Simulation summary

compound  system  method  remark  result
an O vacancy in amorphous In-Ga-Zn oxide (In:Ga:Zn = 2:1:1)  171-atom sample no. 7, Fermi level at the conduction band minimum, against ½O2  HISS  a learned potential made the glass; not checked against measurements; the highest saddle's energy is only estimated; corrected for the glass's own relaxation  ΔE_f(min) + ΔE_m(long-range) for charge state +2 3.84 eV
H interstitial in amorphous In-Ga-Zn-O (In:Ga:Zn = 1:4:1)  sample mean, E_F at the conduction-band edge, referenced to ½H2  HSE06  a learned potential made the glass; the activation energy is too high, to judge by measurements  ΔE_f(min) + ΔE_m(long-range) for charge state +1 0.77 eV
O-site vacancy in 1:2 In:Ga amorphous oxide (cation atomic ratio)  180-atom cell, configuration 7, Fermi energy at the conduction band edge, ½O2 reference  HSE06  a learned potential made the glass; not checked against measurements  ΔE_f(min) + ΔE_m(long-range) for charge state +2 4.07 eV
interstitial hydrogen in amorphous Ga2O3  sample mean, E_F at the conduction-band edge, referenced to ½H2  HSE06  a learned potential made the glass; the activation energy is too high, to judge by measurements  ΔE_f(min) + ΔE_m(long-range) for charge state +1 1.18 eV